Computed values

SrTi2HfO6 (R32), at 6 GPa; PBE; volume 11.5 Å³ per atom
Cd2SeTe (P3m1), +3% biaxial strain in the (0001) plane, other dimensions held; r2SCAN (remark: without LO-TO splitting); highest zone-center phonon frequency 161 cm⁻¹
Hf3O8Zr (#21); PBE (remark: doubtful); hole mass (harmonic mean over directions) 1.652 m_e
collapsed tetragonal As2Fe2La; AM05 (remark: without LO-TO splitting); highest zone-center phonon frequency 326 cm⁻¹
Ag3Ru7 (#187); r2SCAN; density of states within about 0.2 eV of the Fermi level 0.668 states/eV per atom
cubic perovskite AlLaO3, under biaxial strain of -2% in the (111) plane; GW (G0W0@PBE); calculated band gap 4.85 eV [observed: unstrained AlLaO3 (perovskite, R-3c): band gap 5.6 eV]
Bi2Te3 (R-3m), -1.5% biaxial strain in the (0001) plane; PBE+D3(BJ); lattice constant a 4.318 Å; lattice constant c 30.61 Å; density 8.070 g/cm³; mean distance to the nearest neighbour 3.090 Å; shortest distance from Bi to its first shell of neighbours 3.056 Å; longest distance from Bi to its first shell of neighbours 3.226 Å [observed: unstrained Bi2Te3 (rhombohedral, R-3m): a = 4.38, c = 30.5 Å; unstrained Bi2Te3 (tetradymite, R-3m): density 7.7 g/cm³]
HfMo3N4 (#10), [001], [010] shear strain component = +2.25%; PBE; density of states within about 0.2 eV of the Fermi level 0.447 states/eV per atom; energy relative to the unstrained cell 3.867 meV/atom; shear stress 5.236 GPa
O4TaTi (#65); r2SCAN; density of states within about 0.2 eV of the Fermi level 0.439 states/eV per atom; spin polarisation near the Fermi level 72.66 %; largest spin moment on one atom 0.506 μB
rutile O2Ti (#136), (100) biaxial strain, ε_∥ = +3%, ε_⊥ = 0; PET-MAD-S 1.6 (machine-learned potential); energy relative to the unstrained cell 28.90 meV/atom; mean in-plane stress, positive in tension 14.15 GPa
HfO8Zr3 (#115), under biaxial strain of +1.5% in the (001) plane; PW91; energy relative to the unstrained cell 8.051 meV/atom; mean in-plane stress, positive in tension 7.729 GPa
GaO3Sc (#62); r2SCAN; formation energy -2.95 eV per atom